DD-RSH-CAM run on cubic Mg3CdTe4 in P-43m, Te-site B (B(Te)), an ordered alloy finished: r_min(B–Cd), charge state q = -2 = 2.23 Å, off-center distance of the B dopant, charge state -2 = 0.07 Å